DFT results

Calculations on Al3BAs4 in Cm with r2SCAN yield a mean distance from As to its nearest neighbour of 2.220 Å. Calculations on the In2Se(11-20) surface in P-3m1 (8.1 Å thick film) with rMS-RPBEl yield a density of states within about 0.2 eV of the Fermi level of 0.062 states/eV per atom. With r2SCAN, we obtain for Ta substituting for Ga in zinc-blende GaAs in F-43m (1 in 16) a lattice constant a of 5.687 Å, a mean distance from the doped site to its 4 nearest neighbours of 2.521 Å and a change in volume per atom of 1.103 %. With HSE06, we obtain for the AuV8(101) surface in I4/mmm (8.7 Å thick film) a work function of 3.7 eV.